{"formula": "hexagonal Sc2Ni3Cu", "sg": "P63/mmc, no. 194", "xc": "DFT (r2SCAN)", "interband part of Im ε(ω) at a photon energy of 0.5 eV": 88, "interband part of Im ε(ω) at a photon energy of 0.75 eV": 75, "interband part of Im ε(ω) at a photon energy of 1 eV": 42, "interband part of Im ε(ω) at a photon energy of 1.25 eV": 38, "interband part of Im ε(ω) at a photon energy of 1.5 eV": 38, "interband part of Im ε(ω) at a photon energy of 2 eV": 25}
{"formula": "orthorhombic LaScNi2", "sg": "Amm2, no. 38", "xc": "DFT (r2SCAN)", "V_zz at the La nucleus [×10²¹ V/m²]": -8.73, "EFG asymmetry (La)": 0.46, "magnitude of the La quadrupole coupling constant [MHz]": 43.5, "highest NQR transition frequency for La [MHz]": 9.11, "V_zz at the Sc nucleus [×10²¹ V/m²]": -1.63, "EFG asymmetry (Sc)": 0.51}